{"formula": "MgSi₀.₂₅Ge₀.₇₅P₂", "sg": "I4̄2d, #122", "case": "substitutionally disordered alloy", "xc": "r2SCAN", "volume [Å³/atom]": 22}
{"formula": "barium azide (Ba(N₃)₂)", "sg": "P2₁/m, #11", "case": "Ba vacancy, in equilibrium with the phases into which the crystal would decompose", "xc": "r²SCAN with HSE06 band edges", "remark": "further charges may be stable", "formation energy with Fermi level at valence band top (charge 0) [eV]": 8.78, "formation energy with Fermi level at valence band top (charge -1) [eV]": 8.86, "formation energy with Fermi level at valence band top (charge -2) [eV]": 9.70}
{"formula": "Br₆CaCe", "sg": "C2/m, #12", "xc": "HSE06", "computed layer band gap [eV]": 2.36}
{"formula": "monoclinic zirconium dioxide", "case": "Cl–vacancy defect pair (Cl_O–V_O)", "xc": "HSE06", "transition level above valence band (+3/+2) [eV]": 3.86, "transition level below conduction band (+3/+2) [eV]": 1.35, "transition level above valence band (+2/+1) [eV]": 4.10, "transition level below conduction band (+2/+1) [eV]": 1.10, "transition level above valence band (+1/0) [eV]": 4.70, "transition level below conduction band (+1/0) [eV]": 0.51}
{"formula": "BaSrTi2O6", "sg": "I4mm", "case": "(110) surface, ending in BaSrO2 over Ti2O4, from the bulk band edges", "xc": "r2SCAN", "ionization energy [eV]": 3.3}
{"formula": "Ge₃Mg₂O₈", "sg": "C2/m, #12", "case": "O vacancy, site 8j at 0.11 0.23 0.87, in the growth that favours it most", "xc": "r²SCAN with HSE06 band edges", "remark": "further charges may be stable", "formation energy with Fermi level at valence band top (charge +2) [eV]": -3.83, "formation energy with Fermi level at valence band top (charge +1) [eV]": -0.51, "formation energy with Fermi level at valence band top (charge 0) [eV]": 2.68, "formation energy with Fermi level at valence band top (charge -1) [eV]": 7.98, "formation energy with Fermi level at valence band top (charge -2) [eV]": 13.33}
{"formula": "thortveitite (scandium disilicate)", "sg": "C2/m, #12", "case": "N dopant on an O site, site 4i at 0.39 0 0.72", "xc": "r²SCAN with HSE06 band edges", "remark": "further charges may be stable", "transition level above valence band (0/-1) [eV]": 2.96, "transition level below conduction band (0/-1) [eV]": 3.43}
{"formula": "LiTa3O8", "sg": "P21/c", "case": "neutral O vacancy, site 4e at 0.15 0.07 0.45, O-rich", "xc": "r2SCAN", "unrelaxed formation energy [eV]": 6.42, "change of net moment [μB]": 0.0}
{"formula": "Zn2Mo3O8", "sg": "P63mc", "case": "(10-10) surface, ending in 2 O over Zn2O2, from the bulk band edges", "experiment": "Zn2Mo3O8 (P63mc): electron affinity 4.4 eV (film)", "xc": "r²SCAN+U", "electron affinity [eV]": 4.2}
{"formula": "Ba₂LaO₆Ta", "sg": "P2₁/c, #14", "case": "K dopant on a Ba site, in the growth that favours it most", "xc": "r²SCAN with HSE06 band edges", "formation energy with Fermi level at valence band top (charge +1) [eV]": 0.45, "formation energy with Fermi level at valence band top (charge 0) [eV]": 1.25, "formation energy with Fermi level at valence band top (charge -1) [eV]": 2.15}
{"formula": "InPd₂Sr₅(110) surface", "sg": "I4/mcm, #140", "case": "outermost layer a half-occupied layer of Sr₄Pd₂, subsurface Pd", "xc": "r2SCAN", "outer atoms move out from slab middle (Sr) [Å]": -0.24, "outer atoms move out from slab middle (Pd) [Å]": -0.41}
{"formula": "Bi1.833Eu0.167Te3", "sg": "R-3m", "case": "random alloy", "xc": "r²SCAN+rVV10", "volume [Å³/atom]": 35}
{"formula": "NaNdS2", "sg": "R-3m", "case": "(10-14) surface, ending in NaNdS2 over NaNdS2", "xc": "r2SCAN", "surface energy [J/m2]": 0.5}
{"formula": "O₁₆Sn₇Ti(100) surface", "sg": "Immm, #71", "case": "outermost layer 4 O, subsurface TiSn₇O₈, from the bulk band edges", "xc": "HSE06", "ionization energy [eV]": 9.1}
{"formula": "B₃LaMn₄O₁₀(010) surface", "sg": "Cm, #8", "case": "outermost layer O, subsurface B, from the bulk band edges", "xc": "r²SCAN+U", "electron affinity [eV]": 3.8}
{"formula": "α-SrSiO3", "sg": "C2/c", "case": "Cl on O's site, site 8f at 0.22 0.41 0.38, in the growth that favours it most", "xc": "r²SCAN with HSE06 band edges", "formation energy with Fermi level in mid gap [eV]": 1.51}